Formula & System & Method & Remark & (E_slab − N·E_bulk)/(2A), with E_bulk at the same strain as the slab [J/m2] & Energy above the unstrained bulk P21/c phase [meV per cation] & Vacuum level difference between the polar faces (positive minus negative) [eV] \\
\hline
freestanding (111) membrane of 5 cation layers taken from the rhombohedral R3 polymorph of HfO2 & indexed on a 5.1 × 5.1 × 5.1 Å cell, at +1.5% biaxial strain, bare, faces named by its polarization as cut & r2SCAN on r2SCAN+rVV10 geometries & not checked against measurements; the film left that phase as it relaxed, and what it became depends on the search & 1.004 & 499.3 & -2.10 \\